Simulation summary

crystal	system	functional	remark	result
clean Ru(0001)	Cl atom (bonded to 3 Ru of the surface) of reacted WOCl4 (split into Cl3OW (on Ru) and Cl (on Ru)), adsorption density 0.99 nm⁻²	PBEsol ΔSCF on r²SCAN+rVV10 geometries	not checked against measurements; other products may be lower	ΔBE(Cl 2p3/2) vs. Cl bonded to W in WOCl4(g) (adsorbate-free surface work function Φ added) -1.85 eV
SiO2(101) (α-cristobalite, single SiOH: 4.9 nm⁻²)	Cl atom (bonded to V; accepting an H bond from O; one of 3 alike) of intact adsorbed VOCl3, adsorption density 0.61 nm⁻²	PBEsol ΔSCF on r²SCAN+rVV10 geometries	not checked against measurements	Cl 2p3/2 core-level shift with respect to V-bound Cl in gaseous VOCl3 -1.30 eV